Calculated properties

Within r²SCAN shifted to the HSE06 gap, LiCmMo2O8 [I-4] is found to have a RI (long-wavelength limit) of 2.12, a high-frequency dielectric constant of 4.49, a refractive index n (λ = 589 nm) of 2.17, a double refraction at long wavelengths of 0.067, a Δn at 589 nm of 0.074 and a constringence of 29. Within r2SCAN meta-GGA, Ta2V3Ni [R-3m, rhombohedral] is found to have an E_form of -0.2 eV/atom.